Calculated properties

We ran r2SCAN+rVV10 on a film of Au(111) [Fm3̄m] on CaMg₂N₂(0001) [P3̄m1] and found that its closest atomic contact across the interface is 2.67 angstrom and its interface dipole is 2.03 eV.
We ran GW (G0W0 from HSE06) on Cd4TeS3 (R3m) (start: HSE06) and found that its theoretical Eg is 1.16 eV.
When a film of NdGa₂(0001) [P6/mmm] on CoSi₂(110) [Fm3̄m], lattice match 3 is calculated with r2SCAN+rVV10, the ideal work of separation (W_sep) is 3.02 J m-2, the closest atomic contact across the interface is 2.59 angstrom and the contact potential difference Φ(film) − Φ(substrate) is -1.63 eV.
We ran r2SCAN+rVV10 with HSE06 band edges on Fm-3m ThO2(110) on P63/m Si3N4(10-10), fit 2 and found that its VBO (film relative to the substrate) is -2.43 eV and its CBO (film relative to the substrate) is -2.19 eV.
When P-43m Cu3NbS4(110) on Fm-3m NaCl(110), fit 2 is calculated with r2SCAN+rVV10 with HSE06 band edges, the VBO (film relative to the substrate) is 2.61 eV and the CBO (film relative to the substrate) is -1.49 eV.
We ran r2SCAN+rVV10 on Fd-3m Ge(111) on P4/nmm LaOF(101) and found that its ideal work of separation (W_sep) is 1.25 J m-2, its closest atomic contact across the interface is 1.85 angstrom and its interface dipole is 1.45 eV.
When F-43m ScPdSb(110) on R-3c LaAlO3(10-14) is calculated with r2SCAN+rVV10, the ideal work of separation (W_sep) is 1.03 J m-2, the closest atomic contact across the interface is 2.01 angstrom and the interface dipole is 0.784 eV.
When a film of Ti₃SiC₂(0001) [P6₃/mmc] on Ti(0001) [P6₃/mmc] is calculated with r2SCAN+rVV10, the ideal work of separation (W_sep) is 6.25 J m-2, the closest atomic contact across the interface is 2.68 angstrom and the contact potential difference Φ(film) − Φ(substrate) is 0.744 eV.